[r²SCAN+rVV10] bare Mo(110), surface Mo atom (bonded to 10 Mo, and to N of the adsorbate; 0.1 Å above the adsorbate-free surface's top heavy atom) beside intact adsorbed (3-aminopropyl)triethoxysilane, coverage 0.65 per nm²: shortest bond length Mo-Mo = 2.72 Å, longest bond length Mo-Mo = 3.16 Å, bond length Mo-N (to the adsorbate) = 2.30 Å